Simulation summary

Within r²SCAN+rVV10, a P4mm PbTiO₃(001) ferroelectric capacitor with SrO-terminated SrRuO₃(001) top and bottom electrodes in short circuit (17 cation planes thick, ending in TiO2, cubic perovskite SrRuO3 strained to fit the film, abrupt single-domain model, with Hf in place of all the outermost cations at its top interface) (remark: not checked against measurements; carriers spilled into the film in r2SCAN+rVV10, so barriers and fields reflect a pinned band edge, not the interface) is found to have a top-electrode bias that makes the up and down polarization states degenerate, to first order of -0.31 V. Within r²SCAN+rVV10, the reaction Si2H6(g) → SiH3* + SiH3* (dissociative adsorption) at the two atoms of one dimer (bare Si and bare Si) on Si(001)-(2×1) with spectator H adatoms and a single C atom in the closest equivalent top-layer site without a direct bond to the reaction site (cell cross-section 2.36 nm² parallel to the surface) is found to have a Si–Si interatomic distance in the product geometry, shorter of the two new bonds of 2.34 angstrom and a product r(Si–Si), max of 2 new bonds of 2.35 angstrom. The removal of one surface atom as H2O(g) on F-bearing a-Al₂O₃ + 1.8 HF(ads)/nm² in a rearranged geometry (simulation cell with a 1.11 nm² cross-section parallel to the surface) was studied in rev-vdW-DF2//r²SCAN+rVV10 (remark: not checked against measurements; a rebuilt layer, which a real surface needn't reach; an upper bound; one patch of a glass that a learned potential made), where its removal energy at the easiest site found, with any ligands taken from the surface equals 1.53 eV. Within scalar-relativistic r²SCAN, the isolated neutral C–Xe diatomic system (lowest-lying state found, measured from the free-atom dissociation limit) (remark: not checked against measurements) is found to have an interaction energy ΔE_int at 0.45 Å of 942.9 eV, an interaction energy ΔE_int at 0.5 Å of 706.8 eV, an interaction energy ΔE_int at 0.6 Å of 409.6 eV, an interaction energy ΔE_int at 0.7 Å of 250.1 eV, an interaction energy ΔE_int at 0.8 Å of 161.9 eV and an interaction energy ΔE_int at 0.9 Å of 108.0 eV. Within HISS + one-dimensional multiphonon theory with HSE06 coupling, As incorporated on the Si sublattice neighboring an interstitial H atom (As_Si–Hᵢ) in α-quartz silica (P3₂21) (M_tot = 0 μ_B at q = +2, M_tot = 1 μ_B at q = +1) (remark: it has rearranged away from the named sites; one charge is never the lowest (negative U); the pair isn't bound at some charges; one vibration describes it poorly; the repulsion is overstated; such values missed their lab check badly, and real capture can be far faster) is found to have a direct multiphonon hole capture cross-section at 300 K, charge state +1 of 1.8e-24 cm². A free-standing [110] NW (diameter 0.48 nm) of tetragonal tungsten disilicide (I4/mmm) (6 atoms/cell, cell formula W₂Si₄) was studied in r²SCAN, where its N_broken/N_bulk for bonds no longer than 3.13 Å in the ideal cut equals 53 % and its undercoordinated atom fraction (as cut, before relaxation) equals 100 %. Within HISS, oxygen vacancy near the a-SiO₂/a-InGaZnO₄ interface (1.2 Å into the amorphous InGaZnO4 from interface 2, total charge +1, reaction: H in the O vacancy → the vacancy + H on a nearby anion) (remark: one path at one site in one model; the products have a lower arrangement; not checked against measurements) is found to have a barrier height for the reverse reaction of 0.91 eV and a reaction energy (negative = exothermic) of 0.14 eV. gaseous IrCl(CO)2 (name: dicarbonylchloroiridium) was studied in ωB97M-V//ωB97X-D3(BJ), where its Ir 5d AO contribution to the ionized MO (vertical ionization) equals 76 %, its Ir 6s AO contribution to the ionized MO (vertical ionization) equals 20 % and its r_rms (ionized orbital, vertical ionization) equals 1.2 angstrom. Within r²SCAN, orthorhombic nickel monosilicide (Pnma) (MnP-type, b < a < c, uniaxial tension along [011], all other stress components relaxed) is found to have an ε_trans along [100] at ε_axial = +1% of -0.1 %, an ε_trans along [100] at ε_axial = +2.5% of -0.3 %, an ε_trans along [100] at ε_axial = +5% of -0.8 %, an ε_trans along [100] at ε_axial = +6.2% of -1.4 % and an ε_trans along [100] at ε_axial = +7.5% of -2.0 %. the electron-impact fragmentation of AsF₄ gas into the cation AsF₃⁺ and the atomic anion F⁻ was studied in r²SCAN-D4//ωB97X-D3(BJ) (remark: not checked against measurements), where its 0 K thermochemical limit for the reaction equals 10.54 eV. An interstitial N atom (Nᵢ) in diamond cubic silicon (charge state q = 0, spin S = 1/2, defect density 1×10²⁰ cm⁻³) was studied in PBEsol (partly with r²SCAN force constants) + T-matrix and Boltzmann transport (remark: the same calculation in r2SCAN missed its lab check; leaves out scattering by the defect's spin or reorientation; from a small supercell, whose images affect the defect strongly), where its mean phonon scattering rate at 1 THz due solely to defect-induced IFC changes equals 0.097 ns⁻¹, its mean phonon scattering rate at 1.5 THz due solely to defect-induced IFC changes equals 0.68 ns⁻¹, its mean phonon scattering rate at 2 THz due solely to defect-induced IFC changes equals 6.8 ns⁻¹, its mean phonon scattering rate at 3 THz due solely to defect-induced IFC changes equals 69 ns⁻¹, its mean phonon scattering rate at 4 THz due solely to defect-induced IFC changes equals 95 ns⁻¹ and its mean phonon scattering rate at 6 THz due solely to defect-induced IFC changes equals 99 ns⁻¹. the gas-phase reaction LiCl → Li + Cl was studied in a collision-limit estimate on ωB97M-V//PBE0-D3(BJ) (remark: not checked against measurements), where its log10 of an upper bound on the high-pressure rate constant in s⁻¹ at 200 °C equals -37.0, its log10 of an upper bound on the high-pressure rate constant in s⁻¹ at 300 °C equals -27.9 and its log10 of an upper bound on the high-pressure rate constant in s⁻¹ at 400 °C equals -21.6. an N-Si2 dangling bond near the polar Al₀.₂₅Ga₀.₇₅N/Si₃N₄ interfaces (1.8 Å into the amorphous Si3N4 from interface 2, the N face, (000-1), of Al0.25Ga0.75N against Si3N4, total charge 0, reaction: among the atoms of N• + H2, a step that breaks N-H and N-H and forms N-Si, N-H and Si-H) was studied in LC-ωPBE + transition-state theory with a kT/h prefactor (remark: one path at one site in one model; a more direct path may be much lower; the dangling bond's spin starts on another atom; more than one step, with one saddle converged; not checked against measurements), where its log10 of the zero-point-energy-corrected forward reaction frequency in Hz (s⁻¹) at 125 °C equals -15.5 and its log10 of the zero-point-energy-corrected forward reaction frequency in Hz (s⁻¹) at 400 °C equals -3.7. An O atom (of a hydroxyl; neighbours Ga at 2.02 Å (which has 5 O), Ga at 2.08 Å (4 O), Zn at 2.10 Å (5 O); H at 0.971 Å; 0.97 Å from the defect) at an O vacancy holding two H (charge +2; as one H on metal and a hydroxyl; the missing O was bonded to 1 In and 2 Ga; nearest metals Ga at 1.9 Å, Ga at 2.1 Å, In at 2.3 Å, Zn at 2.9 Å and Zn at 3.1 Å) in a-InGaZnO₄ was studied in r²SCAN ΔSCF (remark: a learned potential made the glass; includes a lasting rearrangement of the glass; without the cell's charged background, about 0.2 eV higher per unit of positive charge), where its E_B(O 1s) − ⟨E_B(O 1s, defect-free film)⟩ equals 1.87 eV. Within optB88-vdW//rev-vdW-DF2, the reaction Al(CH3CH(CH2)CH3)(Cp)* → Al(CH3CH(CH2)CH3)* + (Cp)* on Al/Ir-terminated IrAl(110) (remark: this method puts whole depositions too far uphill) is found to have an energy change of the surface reaction, each species adsorbed on its own of 0.03 eV. the gas-phase ion-pair formation e⁻ + SiCl2(OtBu) → SiCl(OtBu)⁺ + Cl⁻ + e⁻ was studied in B2GP-PLYP-D3(BJ)//ωB97X-D3(BJ) (remark: not checked against measurements), where its 0 K thermochemical limit for the reaction equals 7.83 eV. Within DLPNO-CCSD(T)/CBS//B3LYP-D4 plus ωB97M-V/SMD solvation, the conversion of HCl + Sn(OH)₂(CH₃)(OSn(OH)₃) to Sn(OH)₃(CH₃) + SnCl(OH)₃ in water (in pure water, 1 M undissociated molecules, continuum solvation only) (remark: checked against only a few measurements) is found to have a reaction free energy at 25 °C of -54.7 kJ/mol. the gas-phase ion-pair formation e⁻ + nBuSH → nPr⁺ (rearranged) + CH2SH⁻ + e⁻ (parent molecule: 1-butanethiol) was studied in PBE0-D3(BJ)//ωB97X-D3(BJ) (remark: not checked against measurements), where its 0 K thermochemical limit for the reaction equals 10.12 eV. decomposition of adsorbed Al(C₂H₅)₂F to adsorbed Al(C₂H₅)F and adsorbed C₂H₅ on Al/Co-terminated CoAl(110) was studied in r²SCAN+rVV10//rev-vdW-DF2 (remark: the same calculation in rev-vdW-DF2 missed its lab check; the slab's lower magnetic state isn't used), where its E_a from the adsorbed reactant equals 0.01 eV and its saddle-point energy with respect to the gaseous reactant equals -2.09 eV. Within PBEsol on r²SCAN+rVV10 geometries, a tetragonal PbTiO₃(001) thin film (space group P4mm) with platinum (001) top and bottom electrodes shorted together (17 cation planes thick, ending in TiO2, fcc Pt strained to fit the film, abrupt single-domain model, with Zr in place of all the outermost cations at its top interface, polarized away from the top interface) (remark: the same calculation in HSE06 missed its lab check) is found to have an electron Schottky barrier height with polarization pointing away from the interface of 0.39 eV, an electron injection barrier at the electrode to which the polarization points of 0.35 eV, a hole barrier Φ_h at the interface with negative bound polarization charge of 1.31 eV and an E_F − E_V at the interface that the polarisation points towards of 1.35 eV. Within DD-PBE0 on HSE06 geometries, Ti incorporated on the Hf sublattice (TiHf) in monoclinic ordered Hf₀.₅Zr₀.₅O₂ (Pc) (polar orthorhombic phase, Hf and Zr in alternate (001) planes, charge -1, spin 1/2, about C1 symmetry, nucleus: O with 2 Zr at 2.11 to 2.22 Å, 1 Ti at 2.14 Å and 1 Hf at 2.23 Å, 2.14 Å from the atom with the most spin) is found to have an isotropic ¹⁷O HFCC of 2.33 MHz, a ¹⁷O dipolar hyperfine coupling T (A∥ = a_iso + 2T) of -1.19 MHz, a ¹⁷O NQCC of -1.52 MHz and a Voronoi spin population of the atom of 0.006 electrons. Within B3LYP-D4/C-PCM, the first transition state in the aqueous oxidation of the Ge-Si bond of Ge(SiH3)F2-SiH3 (a cluster model of SiGe) by H2O2 (3 further explicit waters, etchant at 1 mol/L, multistep oxidation; at this point: Si-O forms, Ge-Si breaks and H transfer) is found to have a Ge–Si distance to the leaving group of 2.845 angstrom and an absolute value of the imaginary frequency of 412 cm-1. Within HSE06 + transition-state theory with a kT/h prefactor, a regular O atom near the interface of amorphous Al2O3 on β-Ga2O3(-201) (5.0 Å into the amorphous Al2O3 from interface 1, total charge +1, reaction: O-H → H on another O, sought towards the channel's middle) (remark: one path at one site in one model; the products have a lower arrangement; not checked against measurements) is found to have a log10 k_−1 (k_−1 in s⁻¹, reverse step, ZPE-corrected) at 125 °C of 7.4 and a log10 k_−1 (k_−1 in s⁻¹, reverse step, ZPE-corrected) at 400 °C of 9.9. Within HSE, B incorporated on the Zr sublattice (BZr) in ferroelectric orthorhombic zirconia (remark: not checked against measurements) is found to have a lower end of the stable charge-state range of -1 e. a substitutional nitrogen impurity (N_O) in amorphous In-Ga-Zn-O of composition In:Ga:Zn = 1:2:1 (averaged over sites) was studied in DD-PBE0 (remark: a learned potential made the glass; not checked against measurements, and a related check on crystals missed; a single hole may be bound too weakly), where its E_CBM - E(0/1+) equals 1.51 eV, its E_CBM - E(1-/0) equals 1.38 eV, its E(0/1+) - E_VBM equals 2.29 eV and its E(1-/0) - E_VBM equals 2.42 eV. Within r²SCAN, an In atom (bonded to 6 O; 3.63 Å from the defect) at interstitial H (charge -1; as H on metal; nearest metals In at 1.9 Å, In at 1.9 Å, In at 2.8 Å, In at 3.0 Å and In at 3.3 Å) in amorphous In-Ga-O with In:Ga = 2:1 (remark: such values missed their lab check, which had only other elements; a learned potential made the glass; usually not the lowest form at this charge; includes a lasting rearrangement of the glass) is found to have a ¹¹⁵In quadrupole coupling C_Q (eQV_zz/h) of -163 MHz and an electric-field-gradient (EFG) asymmetry η of 0.87. An O atom (bonded to 2 Al at 1.80 to 1.88 Å and 1 Zn at 1.90 Å; 2.8 Å from the defect's centre; 0.1 Å into the amorphous InGaZn4O7 from the interface) at C on O's site with added H (charge +4; spin moment 1 μB; 1.6 Å into the amorphous InGaZn4O7 from the interface) in a stack of a-Al₂O₃/a-InGaZn₄O₇ stack was studied in PBEsol ΔSCF on HSE06 geometries (remark: atoms' shifts narrowly missed their lab check; one small model of the interface; includes a wider rearrangement of the stack; a lower structure may be missing), where its initial-state contribution to the O 1s core-level shift relative to the same atom without the defect equals 0.64 eV and its O 1s chemical shift due to final-state effects, relative to the same atom in the defect-free system equals -0.18 eV. A Ga atom (bonded to 4 O at 1.79 to 1.88 Å) in amorphous Ga2O3 (defect-free, quenched sample 1) was studied in HSE06 on r²SCAN geometries (remark: such values missed their lab check; a learned potential made the glass), where its ⁷¹Ga quadrupolar coupling constant C_Q equals -13.9 MHz. Within scalar-relativistic r²SCAN, the isolated neutral Ne–Zr diatomic system (lowest-energy electronic state found) is found to have an energy spacing of the two most stable electronic configurations identified at an interatomic distance of 0.6 Å of 0.76 eV, an energy spacing of the two most stable electronic configurations identified at an interatomic distance of 0.7 Å of 0.90 eV, an energy spacing of the two most stable electronic configurations identified at an interatomic distance of 0.8 Å of 0.14 eV, an energy spacing of the two most stable electronic configurations identified at an interatomic distance of 0.9 Å of 0.24 eV, an energy spacing of the two most stable electronic configurations identified at an interatomic distance of 1 Å of 0.68 eV and an energy spacing of the two most stable electronic configurations identified at an interatomic distance of 1.1 Å of 0.76 eV. Within RPBE//r²SCAN+rVV10, the reaction SiH2CH3* → SiH* + CH4(g) (elimination from an adsorbed fragment; the group's CH3 leaves with one of its own H atoms) at the two atoms of one dimer (Ge-SiH2CH3 and Ge-H) on otherwise H-covered Si(001)-2×1 (2.36 nm² cell) (remark: not checked against measurements) is found to have an activation energy E_a of 2.69 eV and a reverse barrier from the adsorbed products of 1.13 eV. CH₃C(C)C(CH₂)O(a) → CH₃C(C)C(CH)O(a) + H(a) on the Ru(0001) facet was studied in optB88-vdW//rev-vdW-DF2 (remark: the same calculation in rev-vdW-DF2 missed its lab check), where its E_a from the adsorbed reactant equals 0.86 eV. Within HSE, Cu incorporated on the Al sublattice (CuAl) in zinc blende aluminum arsenide (F4̄3m) (remark: this method missed its lab check on levels) is found to have a zero-phonon line (ZPL) for electron capture at q = -1 of 0.94 eV, a relaxation energy for electron capture in charge state -1 of 0.16 eV, a ⟨ħω⟩ (e⁻ capture, initial q = -1) of 39 meV, a lower-bound estimate of the Huang–Rhys parameter S for electron trapping in charge state -1 of 4.0, a classical CC-diagram barrier to nonradiative electron trapping by a defect of charge -1 of 0.98 eV and an emission maximum assuming radiative electron capture by a center of charge -1 of 0.79 eV.